DFT results

compound; space group; system; experiment; theory; remark; result
CrZrSe₃F; P3m1, #156; -; -; r²SCAN+rVV10; -; "density 5.59 g/cm³; energy above competing phases 164 meV/atom; cohesive energy 4.74 eV/atom"
Sr3ScInSb4; C2/m; -; -; r2SCAN; -; formation energy -1.00 eV per atom
ordered Hg₀.₅Zn₀.₅O; R-3m, #166; -; -; AFQMC on cohesion (against r²SCAN); -; correction by AFQMC to the cohesive energy -0.04 eV per atom
MoSi₂O₇; P2₁, #4; -; -; PET-MAD, harmonic, on a structure that the potential relaxed and DFT didn't; -; "lowest optical phonon at Γ (negative if imaginary) by a learned potential 26 cm⁻¹; highest phonon at Γ without the LO shift by a learned potential 1185 cm⁻¹; lowest phonon among the waves that double the cell (negative if imaginary) by a learned potential 14 cm⁻¹; most imaginary phonon (negative, or 0 if there is none) by a learned potential 0 cm⁻¹; top of the phonon spectrum by a learned potential 1186 cm⁻¹; mean phonon frequency by a learned potential 478 cm⁻¹"
Mn2N; P42/mnm; -; -; r2SCAN; -; net magnetic moment 0.00 μB per atom
InCrMo₂O₆; R3, #146; -; -; r²SCAN+U; -; volume 11.6 Å³ per atom
NaNiMn₁₂Fe₃W₆O₃₆; P1, #1; -; -; r²SCAN+U, by a search for non-collinear orders; -; net moment with spins free to turn 43.00 μB per formula unit
YSc3O6; R3; -; -; PBEsol; -; "shear modulus 77 GPa; Young's modulus 202 GPa"
B₄AsP₃; P-43m, #215; -; -; HSE06; -; computed band gap 1.89 eV
half-Heusler TiPdSb; -; -; -; r2SCAN; -; "density 7.60 g/cm³; energy above competing phases 82 meV/atom; cohesive energy 4.34 eV/atom; states at Fermi level 0.74 per eV per atom"
Cs4MnAs2S8; P-1; -; -; HSE06; -; net magnetic moment 0.00 μB per atom
CaMo₄Au₂; Pmma, #51; -; -; r2SCAN; -; volume 18.3 Å³ per atom
GeO; P2₁/c, #14; -; GeO (phase not stated): formation enthalpy -250 kJ/mol, or -1.3 eV/atom (298 K); r²SCAN+rVV10; -; formation energy -1.27 eV per atom
NiFe₂O₄; Ima2, #46; -; NiFe2O4 (Fd-3m): bulk modulus 187.7 GPa (polycrystal, 298 K, adiabatic); r²SCAN+U; -; bulk modulus 187 GPa
ZrTaVO7; P2/c; -; -; r²SCAN+rVV10; -; computed band gap 2.92 eV
NiSc₂SbO₆; R3, #146; -; -; r²SCAN+U+rVV10; -; volume 12.2 Å³ per atom
ScGeIF₅; Cm, #8; -; -; r²SCAN+rVV10; -; "shear modulus 17 GPa; Young's modulus 42 GPa"
TbTiVN₄; P-1, #2; -; -; r2SCAN; 4f moments left out; net magnetic moment 0.00 μB per atom
Fe₃AlO₆; Ia-3, #206; (111) surface; -; r²SCAN+U; -; surface energy 1.02 J/m²
Lu₃Sc₃V₆Ge₅Si; Imm2, #44; -; -; r2SCAN; -; net magnetic moment 0.00 μB per atom
quadruple perovskite SmCu₃Fe₄O₁₂; -; -; -; r²SCAN+U; 4f moments left out; net magnetic moment 0.00 μB per atom
MnBe₃; I4/mmm, #139; double counting: fixed, bands: pbesol, kelvin: 600; -; PBEsol+DMFT at 600 K with a fixed double counting, paramagnetic; -; "mass enhancement by DMFT 1.95; electronic heat capacity coefficient γ by DMFT, per formula unit 11.1 mJ/(mol K²); paramagnet's largest lasting local moment along one axis by DMFT 0.67 μB; largest instantaneous local moment along one axis by DMFT 1.81 μB"
RaCu₂O₃; I4₁/amd, #141; -; -; r²SCAN+U; -; volume 14.9 Å³ per atom
PbAuScO₅; P2₁2₁2₁, #19; NM calculation; -; r²SCAN+rVV10; -; volume 13.4 Å³ per atom